{"formula": "near-interface hydrogen interstitial in a-Al2O3/bixbyite-In2O3(001)", "case": "d = 1.2 Å from interface 1 into a-Al2O3, bonding: 1 O (q = +1), 2 In (q = -1)", "xc": "TASK", "remark": "one site in one model; shallow levels aren't counted", "stable charge across the gap of bixbyite In2O3 [e]": 1}